Q: What does PBEsol give for the band of the Mo-O stretch of O bonded to Mo (one mode per cell) at the reacting site after the step O-MoOCl3* + NH3 → O-MoOCl2(NH2)* + HCl (earlier: MoOCl4 binds at O-H and loses Cl as HCl) on α-cristobalite SiO2(101) with 4.9 single silanols per nm² (1.6 nm² cell) (remark: the product may have lower forms)?
A: The average length of the bonds undergoing the stretching vibration is 1.657 angstrom.